Calculated properties

K2NiF4-type Sr$_{2}$HfO$_{4}$, V$_{\mathrm{Sr}}$ by DFT-HSE06 (remark: The perfect crystal gains by a distortion that a defect or a carrier set off in another calculation, so it is probably unstable at 0 K, and these numbers are for the undistorted form) → (2-/0) level relative to the valence band maximum 1.17 eV, (2-/0) level's depth below the conduction band minimum 4.09 eV
Mg$_{2}$Ga$_{2}$Se$_{5}$(0001) surface in P$\bar{3}$m1, no. 164, Se termination above Ga, from the bulk band edges by DFT-HSE06 → electron affinity (EA) 4.15 eV